Computed values

SrPd2Ga3 [P6/mmm] by PET-OMat-S (machine-learned potential) => polycrystalline shear modulus in the Voigt-Reuss-Hill approximation 37.53 GPa, E_Hill 97.48 GPa, elastic stiffness coefficient c11 118.1 GPa, elastic stiffness coefficient c12 48.42 GPa, elastic stiffness coefficient c13 60.05 GPa, elastic stiffness coefficient c33 167.5 GPa
Mg3SeTe3Zn [Cm] by MACE-MPA-0 (machine-learned potential) => polycrystalline shear modulus in the Voigt-Reuss-Hill approximation 15.31 GPa, E_Hill 40.78 GPa, Hill-averaged Poisson ratio 0.332, polycrystalline P-wave velocity 3.917 km s⁻¹, polycrystalline shear wave velocity 1.966 km s⁻¹, Debye temperature from elastic constants 208.0 K
rhombohedral BaO3Ti by PET-OMAD-S (machine-learned potential) => polycrystalline shear modulus in the Voigt-Reuss-Hill approximation 52.13 GPa, E_Hill 135.8 GPa, elastic stiffness coefficient c11 251.9 GPa, elastic stiffness coefficient c12 73.30 GPa, elastic stiffness coefficient c13 37.16 GPa, elastic stiffness coefficient c33 236.2 GPa; vs observed: BaO3Ti (P4mm): Young's modulus 110 GPa; BaO3Ti (tetragonal, P4mm): shear modulus 67 GPa (polycrystal, 293 K)
Ca2ScTaO6 [P4/mmm] by PBEsol => polycrystalline shear modulus in the Voigt-Reuss-Hill approximation 91.96 GPa, E_Hill 233.2 GPa, elastic stiffness coefficient c11 275.3 GPa, elastic stiffness coefficient c12 140.2 GPa, elastic stiffness coefficient c13 77.05 GPa
O2Sb2Se [P21/m] by MACE-MPA-0+D3(BJ) (machine-learned potential) => polycrystalline shear modulus in the Voigt-Reuss-Hill approximation 9.14 GPa, E_Hill 23.71 GPa, highest Γ-point phonon frequency of the simulation cell 530.0 cm^-1, Hill-averaged Poisson ratio 0.297
Br2CaI4Th [C2] by rVV10 => polycrystalline shear modulus in the Voigt-Reuss-Hill approximation 7.18 GPa, E_Hill 18.78 GPa, highest Γ-point phonon frequency of the simulation cell 204.0 cm^-1, ΔE_mix vs. C2/m CaThI6 and C2/m CaThBr6 8.988 meV/atom, Hill-averaged Poisson ratio 0.309
NaBeAs [P4/nmm] by PET-OMat-S+D3(BJ) (machine-learned potential) => polycrystalline shear modulus in the Voigt-Reuss-Hill approximation 34.58 GPa, E_Hill 84.64 GPa, elastic stiffness coefficient c11 121.2 GPa, elastic stiffness coefficient c12 19.46 GPa, elastic stiffness coefficient c13 26.67 GPa, elastic stiffness coefficient c33 78.43 GPa
AlLa2LuS6 [R3] by MACE-MPA-0 (machine-learned potential) => polycrystalline shear modulus in the Voigt-Reuss-Hill approximation 25.03 GPa, E_Hill 66.06 GPa, elastic stiffness coefficient c11 112.2 GPa, elastic stiffness coefficient c12 66.06 GPa, elastic stiffness coefficient c13 40.62 GPa, elastic stiffness coefficient c33 65.50 GPa
K3SSc3Se2Te3 [Cm] by PET-MAD-S 1.6 (machine-learned potential) => polycrystalline shear modulus in the Voigt-Reuss-Hill approximation 27.33 GPa, E_Hill 66.25 GPa, highest Γ-point phonon frequency of the simulation cell 286.2 cm^-1, ΔE_mix vs. R3m KScSeTe and R3m KScSTe 0.333 meV/atom, Hill-averaged Poisson ratio 0.212, polycrystalline P-wave velocity 4.325 km s⁻¹
BaRaCaSO6 [F-43m] by vdW-DF2 => polycrystalline shear modulus in the Voigt-Reuss-Hill approximation 63.16 GPa, E_Hill 158.1 GPa, elastic stiffness coefficient c11 174.1 GPa, elastic stiffness coefficient c12 71.99 GPa, elastic stiffness coefficient c44 72.80 GPa
BeMgO4Zn2 [I-42m] by SevenNet-l3i5 (machine-learned potential) => polycrystalline shear modulus in the Voigt-Reuss-Hill approximation 55.32 GPa, E_Hill 146.8 GPa, elastic stiffness coefficient c11 186.2 GPa, elastic stiffness coefficient c12 118.2 GPa, elastic stiffness coefficient c13 123.2 GPa, elastic stiffness coefficient c33 174.1 GPa
N3TaTi2 [P31m] by PET-OMAD-S (machine-learned potential) => polycrystalline shear modulus in the Voigt-Reuss-Hill approximation 62.20 GPa, E_Hill 170.2 GPa, elastic stiffness coefficient c11 298.9 GPa, elastic stiffness coefficient c12 165.8 GPa, elastic stiffness coefficient c13 165.7 GPa, elastic stiffness coefficient c33 351.3 GPa
Cs4SiCN4 [C2/m] by PET-MAD-S 1.6 (machine-learned potential) => polycrystalline shear modulus in the Voigt-Reuss-Hill approximation 6.75 GPa, E_Hill 18.21 GPa, Hill-averaged Poisson ratio 0.350, polycrystalline P-wave velocity 2.744 km s⁻¹, polycrystalline shear wave velocity 1.319 km s⁻¹, Debye temperature from elastic constants 147.4 K
GeMo2Sb2Si [P-4m2] by PET-OMat-S (machine-learned potential) => polycrystalline shear modulus in the Voigt-Reuss-Hill approximation 55.81 GPa, E_Hill 146.3 GPa, elastic stiffness coefficient c11 152.9 GPa, elastic stiffness coefficient c12 129.4 GPa, elastic stiffness coefficient c13 94.02 GPa, elastic stiffness coefficient c33 224.3 GPa
Al3RhSn2Ti3 [P-62m] by PET-OMat-S (machine-learned potential) => polycrystalline shear modulus in the Voigt-Reuss-Hill approximation 44.87 GPa, E_Hill 117.4 GPa, elastic stiffness coefficient c11 152.6 GPa, elastic stiffness coefficient c12 75.87 GPa, elastic stiffness coefficient c13 76.60 GPa, elastic stiffness coefficient c33 155.1 GPa
O5SiW [C2/c] by SevenNet-0 (machine-learned potential) => polycrystalline shear modulus in the Voigt-Reuss-Hill approximation 43.65 GPa, E_Hill 108.5 GPa, Hill-averaged Poisson ratio 0.243, polycrystalline P-wave velocity 4.980 km s⁻¹, polycrystalline shear wave velocity 2.901 km s⁻¹, Debye temperature from elastic constants 403.9 K
CN5Nb4Ti2 [P3m1] by PET-OMat-S (machine-learned potential) => polycrystalline shear modulus in the Voigt-Reuss-Hill approximation 162.6 GPa, E_Hill 408.4 GPa, elastic stiffness coefficient c11 508.6 GPa, elastic stiffness coefficient c12 155.6 GPa, elastic stiffness coefficient c13 126.7 GPa, elastic stiffness coefficient c33 688.0 GPa
HfTi2S3 [P-62c] by PET-OMAD-S (machine-learned potential) => polycrystalline shear modulus in the Voigt-Reuss-Hill approximation 102.7 GPa, E_Hill 249.4 GPa, highest Γ-point phonon frequency of the simulation cell 381.7 cm^-1, ΔE_mix vs. P-6m2 TiS and P-6m2 HfS 22.54 meV/atom, Hill-averaged Poisson ratio 0.214, polycrystalline P-wave velocity 6.469 km s⁻¹
HfN4NbTi2 [Pmm2] by PET-OMat-S (machine-learned potential) => polycrystalline shear modulus in the Voigt-Reuss-Hill approximation 133.2 GPa, E_Hill 342.8 GPa, Hill-averaged Poisson ratio 0.286, polycrystalline P-wave velocity 7.294 km s⁻¹, polycrystalline shear wave velocity 3.991 km s⁻¹, Debye temperature from elastic constants 605.0 K
Ba2AuAs [R-3m] by PBEsol => polycrystalline shear modulus in the Voigt-Reuss-Hill approximation 13.63 GPa, E_Hill 35.18 GPa, elastic stiffness coefficient c11 53.16 GPa, elastic stiffness coefficient c12 17.73 GPa, elastic stiffness coefficient c13 24.15 GPa
AuIn2Rh [P4/mmm] by SevenNet-0 (machine-learned potential) => polycrystalline shear modulus in the Voigt-Reuss-Hill approximation 10.95 GPa, E_Hill 31.82 GPa, elastic stiffness coefficient c11 135.7 GPa, elastic stiffness coefficient c12 99.10 GPa, elastic stiffness coefficient c13 108.3 GPa, elastic stiffness coefficient c33 121.9 GPa
Mg2CdZnSe4 [Amm2] by PET-OMAD-S (machine-learned potential) => polycrystalline shear modulus in the Voigt-Reuss-Hill approximation 15.94 GPa, E_Hill 43.21 GPa, Hill-averaged Poisson ratio 0.355, polycrystalline P-wave velocity 4.023 km s⁻¹, polycrystalline shear wave velocity 1.907 km s⁻¹, Debye temperature from elastic constants 216.5 K
Mg7Se2Te5 [R3m] by PET-MAD-S 1.6 (machine-learned potential) => polycrystalline shear modulus in the Voigt-Reuss-Hill approximation 13.80 GPa, E_Hill 36.94 GPa, elastic stiffness coefficient c11 60.40 GPa, elastic stiffness coefficient c12 27.89 GPa, elastic stiffness coefficient c13 24.82 GPa, elastic stiffness coefficient c33 66.84 GPa
Cs2O5Ti2 [C2/m] by SevenNet-0 (machine-learned potential) => polycrystalline shear modulus in the Voigt-Reuss-Hill approximation 23.97 GPa, E_Hill 61.63 GPa, Hill-averaged Poisson ratio 0.285, polycrystalline P-wave velocity 4.288 km s⁻¹, polycrystalline shear wave velocity 2.350 km s⁻¹, Debye temperature from elastic constants 293.5 K
Rb3Sc3Se5Te [Cm] by PET-MAD-S 1.6 (machine-learned potential) => polycrystalline shear modulus in the Voigt-Reuss-Hill approximation 26.16 GPa, E_Hill 64.49 GPa, highest Γ-point phonon frequency of the simulation cell 274.5 cm^-1, ΔE_mix vs. R-3m RbScTe2 and R-3m RbScSe2 8.959 meV/atom, Hill-averaged Poisson ratio 0.233, polycrystalline P-wave velocity 4.127 km s⁻¹
B2CoMn3 [Fmm2] by SevenNet-0 (machine-learned potential) => polycrystalline shear modulus in the Voigt-Reuss-Hill approximation 90.76 GPa, E_Hill 238.6 GPa, highest Γ-point phonon frequency of the simulation cell 558.7 cm^-1, Hill-averaged Poisson ratio 0.315, polycrystalline P-wave velocity 6.630 km s⁻¹, polycrystalline shear wave velocity 3.449 km s⁻¹
AuInSc2 [P4/mmm] by PET-MAD-S 1.6 (machine-learned potential) => polycrystalline shear modulus in the Voigt-Reuss-Hill approximation 31.25 GPa, E_Hill 82.38 GPa, elastic stiffness coefficient c11 105.5 GPa, elastic stiffness coefficient c12 52.55 GPa, elastic stiffness coefficient c13 67.30 GPa, elastic stiffness coefficient c33 94.98 GPa
ScNbS4 [P2/c] by PBEsol => polycrystalline shear modulus in the Voigt-Reuss-Hill approximation 33.88 GPa, E_Hill 85.84 GPa, Hill-averaged Poisson ratio 0.267, polycrystalline P-wave velocity 5.433 km s⁻¹, polycrystalline shear wave velocity 3.063 km s⁻¹, Debye temperature from elastic constants 371.3 K
Y4SeS3Cl4 [Fmm2] by MACE-MPA-0+D3(BJ) (machine-learned potential) => polycrystalline shear modulus in the Voigt-Reuss-Hill approximation 15.71 GPa, E_Hill 39.48 GPa, highest Γ-point phonon frequency of the simulation cell 332.9 cm^-1, ΔE_mix vs. Pmmn YSCl and Pmmn YSeCl 2.852 meV/atom, Hill-averaged Poisson ratio 0.256
Ba3Hf2O9Pb [P-3m1] by PBEsol => polycrystalline shear modulus in the Voigt-Reuss-Hill approximation 88.22 GPa, E_Hill 221.9 GPa, elastic stiffness coefficient c11 267.2 GPa, elastic stiffness coefficient c12 91.57 GPa, elastic stiffness coefficient c13 98.93 GPa
Al3NP2 [P63mc] by PET-MAD-S 1.6 (machine-learned potential) => polycrystalline shear modulus in the Voigt-Reuss-Hill approximation 54.79 GPa, E_Hill 138.5 GPa, elastic stiffness coefficient c11 158.3 GPa, elastic stiffness coefficient c12 56.51 GPa, elastic stiffness coefficient c13 59.11 GPa, elastic stiffness coefficient c33 226.7 GPa
Ga2In2SSe3 [Pm] by PET-OMat-S+D3(BJ) (machine-learned potential) => polycrystalline shear modulus in the Voigt-Reuss-Hill approximation 17.30 GPa, E_Hill 43.53 GPa, Hill-averaged Poisson ratio 0.258